First-principles data

Compound & Symmetry & Theory & Result \\
\hline
SrPt2As2 & P4/nmm & r2SCAN & unscreened plasma frequency 4.17 eV; rms band velocity at the Fermi level 4.60 ×10⁵ m/s; λ × ρ0 15.9 ×10⁻¹⁶ Ω m²; smallest intraband plasma frequency 2.39 eV; Drude plasma energy (maximum over directions) 4.82 eV; resistivity–mean free path product along the best axis 12.0 ×10⁻¹⁶ Ω m² \\
Ni2SnBi & Pmmn & r2SCAN & unscreened plasma frequency 5.33 eV; rms band velocity at the Fermi level 5.83 ×10⁵ m/s; λ × ρ0 11.3 ×10⁻¹⁶ Ω m²; smallest intraband plasma frequency 4.34 eV; Drude plasma energy (maximum over directions) 6.33 eV; resistivity–mean free path product along the best axis 8.07 ×10⁻¹⁶ Ω m² \\
Ca2Ir4ZnAs3 & P-4m2 & r2SCAN & unscreened plasma frequency 3.34 eV; rms band velocity at the Fermi level 4.02 ×10⁵ m/s; λ × ρ0 20.6 ×10⁻¹⁶ Ω m²; smallest intraband plasma frequency 2.72 eV; Drude plasma energy (maximum over directions) 3.61 eV; resistivity–mean free path product along the best axis 18.0 ×10⁻¹⁶ Ω m² \\
Nb₃NiSi₃ & C2/m, No. 12 & r2SCAN & unscreened plasma frequency 2.77 eV; rms band velocity at the Fermi level 2.88 ×10⁵ m/s; λ × ρ0 20.4 ×10⁻¹⁶ Ω m²; smallest intraband plasma frequency 2.44 eV; Drude plasma energy (maximum over directions) 3.00 eV; resistivity–mean free path product along the best axis 16.3 ×10⁻¹⁶ Ω m² \\
BaMgIn₂Sn & Imm2, No. 44 & r2SCAN & unscreened plasma frequency 2.59 eV; rms band velocity at the Fermi level 5.46 ×10⁵ m/s; λ × ρ0 43.2 ×10⁻¹⁶ Ω m²; smallest intraband plasma frequency 2.01 eV; Drude plasma energy (maximum over directions) 3.09 eV; resistivity–mean free path product along the best axis 32.0 ×10⁻¹⁶ Ω m² \\
La₂PdAl₇ & I4₁md, No. 109 & r2SCAN & unscreened plasma frequency 2.95 eV; rms band velocity at the Fermi level 5.73 ×10⁵ m/s; λ × ρ0 36.1 ×10⁻¹⁶ Ω m²; smallest intraband plasma frequency 2.31 eV; Drude plasma energy (maximum over directions) 3.23 eV; resistivity–mean free path product along the best axis 31.8 ×10⁻¹⁶ Ω m² \\
Ir₂CuZn₃ & Cmmm, No. 65 & r2SCAN & unscreened plasma frequency 4.94 eV; rms band velocity at the Fermi level 9.12 ×10⁵ m/s; λ × ρ0 19.2 ×10⁻¹⁶ Ω m²; smallest intraband plasma frequency 4.45 eV; Drude plasma energy (maximum over directions) 5.46 eV; resistivity–mean free path product along the best axis 16.2 ×10⁻¹⁶ Ω m² \\
LuPu₂O₆ & Immm, No. 71 & r2SCAN+U & unscreened plasma frequency 0.72 eV; rms band velocity at the Fermi level 1.61 ×10⁵ m/s; λ × ρ0 169 ×10⁻¹⁶ Ω m²; smallest intraband plasma frequency 0.37 eV; Drude plasma energy (maximum over directions) 1.05 eV; resistivity–mean free path product along the best axis 86.5 ×10⁻¹⁶ Ω m² \\
ordered Hf₀.₅Zr₀.₅Ir₂Zn & P4/mmm, No. 123 & r2SCAN & unscreened plasma frequency 2.23 eV; rms band velocity at the Fermi level 6.48 ×10⁵ m/s; λ × ρ0 68.5 ×10⁻¹⁶ Ω m²; smallest intraband plasma frequency 2.21 eV; Drude plasma energy (maximum over directions) 2.28 eV; resistivity–mean free path product along the best axis 65.3 ×10⁻¹⁶ Ω m² \\
Nb₄GeC₃ & P6₃/mmc, No. 194 & r2SCAN & unscreened plasma frequency 4.21 eV; rms band velocity at the Fermi level 4.56 ×10⁵ m/s; λ × ρ0 13.6 ×10⁻¹⁶ Ω m²; smallest intraband plasma frequency 3.90 eV; Drude plasma energy (maximum over directions) 4.36 eV; resistivity–mean free path product along the best axis 12.3 ×10⁻¹⁶ Ω m² \\
Mo5N6 & P63/mcm & r2SCAN & unscreened plasma frequency 1.56 eV; rms band velocity at the Fermi level 3.56 ×10⁵ m/s; λ × ρ0 76.6 ×10⁻¹⁶ Ω m²; smallest intraband plasma frequency 1.52 eV; Drude plasma energy (maximum over directions) 1.64 eV; resistivity–mean free path product along the best axis 73.9 ×10⁻¹⁶ Ω m² \\
NiZrSnS₃ & Cmcm, No. 63 & r2SCAN+rVV10 & unscreened plasma frequency 0.43 eV; rms band velocity at the Fermi level 1.61 ×10⁵ m/s; λ × ρ0 471 ×10⁻¹⁶ Ω m²; smallest intraband plasma frequency 0.21 eV; Drude plasma energy (maximum over directions) 0.57 eV; resistivity–mean free path product along the best axis 277 ×10⁻¹⁶ Ω m² \\
Rb₃Sb₂OCl₁₀ & I4/mmm, No. 139 & r2SCAN+rVV10 & unscreened plasma frequency 1.25 eV; rms band velocity at the Fermi level 2.52 ×10⁵ m/s; λ × ρ0 84.3 ×10⁻¹⁶ Ω m²; smallest intraband plasma frequency 1.21 eV; Drude plasma energy (maximum over directions) 1.33 eV; resistivity–mean free path product along the best axis 80.0 ×10⁻¹⁶ Ω m² \\
ZnCo₄Se₈ & F4̄3m, No. 216 & r2SCAN & unscreened plasma frequency 2.26 eV; rms band velocity at the Fermi level 2.36 ×10⁵ m/s; λ × ρ0 24.1 ×10⁻¹⁶ Ω m² \\
ordered MnFeCoGa₀.₅Al₀.₅ & P4̄m2, No. 115 & r2SCAN & unscreened plasma frequency 3.22 eV; rms band velocity at the Fermi level 2.83 ×10⁵ m/s; λ × ρ0 14.5 ×10⁻¹⁶ Ω m²; smallest intraband plasma frequency 3.17 eV; Drude plasma energy (maximum over directions) 3.32 eV; resistivity–mean free path product along the best axis 14.4 ×10⁻¹⁶ Ω m² \\
AgZnIn₂ & R3̄m, No. 166 & r2SCAN & unscreened plasma frequency 7.98 eV; rms band velocity at the Fermi level 12.6 ×10⁵ m/s; λ × ρ0 10.2 ×10⁻¹⁶ Ω m²; smallest intraband plasma frequency 6.47 eV; Drude plasma energy (maximum over directions) 8.63 eV; resistivity–mean free path product along the best axis 9.05 ×10⁻¹⁶ Ω m² \\
La₂GeN & Cmcm, No. 63 & r2SCAN & unscreened plasma frequency 2.14 eV; rms band velocity at the Fermi level 2.89 ×10⁵ m/s; λ × ρ0 34.4 ×10⁻¹⁶ Ω m²; smallest intraband plasma frequency 1.41 eV; Drude plasma energy (maximum over directions) 2.64 eV; resistivity–mean free path product along the best axis 20.5 ×10⁻¹⁶ Ω m² \\
LaCoSn₃ & I4mm, No. 107 & r2SCAN & unscreened plasma frequency 3.01 eV; rms band velocity at the Fermi level 4.55 ×10⁵ m/s; λ × ρ0 26.3 ×10⁻¹⁶ Ω m²; smallest intraband plasma frequency 2.94 eV; Drude plasma energy (maximum over directions) 3.05 eV; resistivity–mean free path product along the best axis 24.0 ×10⁻¹⁶ Ω m² \\
HfAu₄ & Pnma, No. 62 & r2SCAN & unscreened plasma frequency 3.72 eV; rms band velocity at the Fermi level 5.45 ×10⁵ m/s; λ × ρ0 21.9 ×10⁻¹⁶ Ω m²; smallest intraband plasma frequency 2.81 eV; Drude plasma energy (maximum over directions) 4.70 eV; resistivity–mean free path product along the best axis 14.6 ×10⁻¹⁶ Ω m² \\
WMnAl & I4mm, No. 107 & r2SCAN & unscreened plasma frequency 2.67 eV; rms band velocity at the Fermi level 3.04 ×10⁵ m/s; λ × ρ0 23.5 ×10⁻¹⁶ Ω m²; smallest intraband plasma frequency 2.63 eV; Drude plasma energy (maximum over directions) 2.75 eV; resistivity–mean free path product along the best axis 22.6 ×10⁻¹⁶ Ω m² \\
Sr₃Mg₄In₄ & Immm, No. 71 & r2SCAN & unscreened plasma frequency 3.22 eV; rms band velocity at the Fermi level 4.46 ×10⁵ m/s; λ × ρ0 22.6 ×10⁻¹⁶ Ω m²; smallest intraband plasma frequency 2.73 eV; Drude plasma energy (maximum over directions) 3.93 eV; resistivity–mean free path product along the best axis 15.5 ×10⁻¹⁶ Ω m² \\
LaRh₂Cu₄ & I4/mmm, No. 139 & r2SCAN & unscreened plasma frequency 3.26 eV; rms band velocity at the Fermi level 3.94 ×10⁵ m/s; λ × ρ0 20.5 ×10⁻¹⁶ Ω m²; smallest intraband plasma frequency 3.24 eV; Drude plasma energy (maximum over directions) 3.26 eV; resistivity–mean free path product along the best axis 20.1 ×10⁻¹⁶ Ω m² \\
Mg₈PdCu₂ & C2/m, No. 12 & r2SCAN & unscreened plasma frequency 6.30 eV; rms band velocity at the Fermi level 9.25 ×10⁵ m/s; λ × ρ0 12.0 ×10⁻¹⁶ Ω m²; smallest intraband plasma frequency 5.53 eV; Drude plasma energy (maximum over directions) 6.73 eV; resistivity–mean free path product along the best axis 10.9 ×10⁻¹⁶ Ω m² \\
Sc₃Pt₂CuIn₃ & P6̄2m, No. 189 & r2SCAN & unscreened plasma frequency 3.85 eV; rms band velocity at the Fermi level 5.26 ×10⁵ m/s; λ × ρ0 18.9 ×10⁻¹⁶ Ω m²; smallest intraband plasma frequency 2.53 eV; Drude plasma energy (maximum over directions) 5.64 eV; resistivity–mean free path product along the best axis 10.0 ×10⁻¹⁶ Ω m² \\
TiMn₆Si₆ & P6/mmm, No. 191 & r2SCAN & unscreened plasma frequency 1.69 eV; rms band velocity at the Fermi level 2.19 ×10⁵ m/s; λ × ρ0 40.6 ×10⁻¹⁶ Ω m²; smallest intraband plasma frequency 1.67 eV; Drude plasma energy (maximum over directions) 1.72 eV; resistivity–mean free path product along the best axis 39.5 ×10⁻¹⁶ Ω m² \\
Hf₅B₆ & Cmmm, No. 65 & r2SCAN & unscreened plasma frequency 4.25 eV; rms band velocity at the Fermi level 5.26 ×10⁵ m/s; λ × ρ0 14.9 ×10⁻¹⁶ Ω m²; smallest intraband plasma frequency 2.80 eV; Drude plasma energy (maximum over directions) 6.02 eV; resistivity–mean free path product along the best axis 7.60 ×10⁻¹⁶ Ω m² \\
Sr₂PtAu₃Zn₄ & P4̄m2, No. 115 & r2SCAN & unscreened plasma frequency 5.14 eV; rms band velocity at the Fermi level 7.16 ×10⁵ m/s; λ × ρ0 14.1 ×10⁻¹⁶ Ω m²; smallest intraband plasma frequency 3.62 eV; Drude plasma energy (maximum over directions) 5.74 eV; resistivity–mean free path product along the best axis 11.2 ×10⁻¹⁶ Ω m² \\
CaMg₄Ga₂ & Cmmm, No. 65 & r2SCAN & unscreened plasma frequency 5.69 eV; rms band velocity at the Fermi level 8.74 ×10⁵ m/s; λ × ρ0 13.9 ×10⁻¹⁶ Ω m²; smallest intraband plasma frequency 5.22 eV; Drude plasma energy (maximum over directions) 6.13 eV; resistivity–mean free path product along the best axis 12.3 ×10⁻¹⁶ Ω m² \\
In₃Te & I4/mmm, No. 139 & r2SCAN+rVV10 & unscreened plasma frequency 4.31 eV; rms band velocity at the Fermi level 8.18 ×10⁵ m/s; λ × ρ0 22.8 ×10⁻¹⁶ Ω m²; smallest intraband plasma frequency 3.55 eV; Drude plasma energy (maximum over directions) 4.64 eV; resistivity–mean free path product along the best axis 19.6 ×10⁻¹⁶ Ω m² \\
Y2Au4InAl3 & P-4m2 & r2SCAN & unscreened plasma frequency 5.56 eV; rms band velocity at the Fermi level 7.46 ×10⁵ m/s; λ × ρ0 12.4 ×10⁻¹⁶ Ω m²; smallest intraband plasma frequency 5.10 eV; Drude plasma energy (maximum over directions) 5.78 eV; resistivity–mean free path product along the best axis 11.4 ×10⁻¹⁶ Ω m² \\
Y6InSi2Se3 & C2/m & r2SCAN+rVV10 & unscreened plasma frequency 2.12 eV; rms band velocity at the Fermi level 3.52 ×10⁵ m/s; λ × ρ0 42.4 ×10⁻¹⁶ Ω m²; smallest intraband plasma frequency 1.60 eV; Drude plasma energy (maximum over directions) 2.36 eV; resistivity–mean free path product along the best axis 34.3 ×10⁻¹⁶ Ω m² \\
LaPtBi₂ & P4/nmm, No. 129 & r2SCAN+rVV10 & unscreened plasma frequency 4.45 eV; rms band velocity at the Fermi level 5.32 ×10⁵ m/s; λ × ρ0 15.1 ×10⁻¹⁶ Ω m²; smallest intraband plasma frequency 3.04 eV; Drude plasma energy (maximum over directions) 5.01 eV; resistivity–mean free path product along the best axis 12.1 ×10⁻¹⁶ Ω m² \\